1. O vacancy with 2 H atoms added near the interface between orthorhombic HfO2(100) and amorphous SiO2, offset 0.7 Å from interface no. 1 toward the interior of the orthorhombic HfO2: HISS (remark: one site in one model; one charge is only metastable; the same calculation in HSE06 missed its lab check) transition level above valence band of orthorhombic HfO2 (-1/-2) 7.23 eV